PbCu₂O₂ (space group C2/c), (010) in-plane biaxial strain of -2.25% by r2SCAN -> longest distance from Pb to its first shell of neighbours 2.461 Å, strain normal to the (010) plane 3.220 %
Ti₂PbBaO₆ (space group Pm), (001) in-plane biaxial strain of -1% by PBEsol -> longest distance from Pb to its first shell of neighbours 2.632 Å, strain normal to the (001) plane 0.692 %